Calculated properties

Formula, Space group, System, Functional, Remark, Maximum zone-center phonon frequency (no LO-TO splitting) [cm-1]
Li2PbGeS4, I-42m, -2.4% uniaxial strain along [001], GGA-PBEsol, without LO-TO splitting, 387
orthorhombic Nb3CN2, "Amm2, orthorhombic", -, PET-OMat-S (machine-learned potential), without LO-TO splitting, 702